We ran r2SCAN+rVV10 on the etch step (*O)3SiF + H2O(g) → (*O)2SiF(OH) + *OH (H2O breaking the Si-O back bond; biaxially strained by +4%) on α-cristobalite SiO2(101) with 4.9 single silanols per nm² (1.76 nm² cell) (remark: the reference surface relaxed to a lower form) and found that its newly formed Si–O bond distance in the product state is 1.63 angstrom and its newly formed O–H bond distance in the product state is 0.96 angstrom.
We ran harmonic transition-state theory on rev-vdW-DF2 on the reaction RuCp(CO)2* → Ru(CO)2* + (Cp)* on Ru(10-15) (remark: this method missed its lab check on barriers; an adsorbate's ring lies on the surface, and has nearly left its metal) and found that its log10(k_f/s⁻¹) at 200 °C is 8.5, its log10(k_f/s⁻¹) at 300 °C is 9.2 and its log10(k_f/s⁻¹) at 400 °C is 9.7.